formula	symmetry	system	functional	result
alpha-Sn<sub>2</sub>P<sub>2</sub>O<sub>7</sub>	-	metal: Li, role: cathode	r²SCANh	average potential for lithium uptake down to 1.5 V 2.62 V; lithium storage capacity with a lower cutoff voltage of 1.5 V 342 mAh/g; relative volume change upon reaction with lithium down to 1.5 V 22 %; theoretical Sn redox share of the capacity, assuming full reduction 76 %
AlB₂BiO₆	#5	-	r2SCAN meta-GGA	average potential for lithium uptake down to 1.5 V 2.51 V; lithium storage capacity with a lower cutoff voltage of 1.5 V 227 mAh/g; relative volume change upon reaction with lithium down to 1.5 V -7 %; theoretical Bi redox share of the capacity, assuming full reduction 100 %